Simulation summary

We ran r2SCAN on the Ag4In (10-11) surface (R-3m, no. 166) (7.7 Å thick layer) and found that its surface energy per unit area is 0.7 J/m2.

We ran HSE06 on the (100) surface of MgLaPd2Zn (I-4m2) (6.0 Å film) (remark: doubtful: it includes the strain energy of another functional's geometry) and found that its surface energy per unit area is 1.1 J/m2.